Computed values

When a vacancy of Hf in HfZrO4 [Pc] (polar orthorhombic phase, Hf and Zr in alternate (001) planes, charge -1, spin 1/2, about C1 symmetry, nucleus: Zr with 7 O at 2.04 to 2.29 Å, 5.12 Å from the atom with the most spin) is calculated with PBEsol on HSE06 geometries (remark: the state is in doubt; the isotropic part is numerically unsure by about 3 MHz; the isotropic part lacks core polarization), the a_iso(⁹¹Zr) is -0.88 MHz.
When interstitial N in monoclinic ZrO2 [P21/c] (charge -2, spin 1/2, about C1 symmetry, nucleus: Zr with 7 O at 2.08 to 2.40 Å and 1 N at 2.12 Å, 2.12 Å from the atom with the most spin) is calculated with PBEsol on HSE06 geometries (remark: this charge is never the stable one; the isotropic part is numerically unsure by about 3 MHz; the isotropic part lacks core polarization), the a_iso(⁹¹Zr) is 11.7 MHz.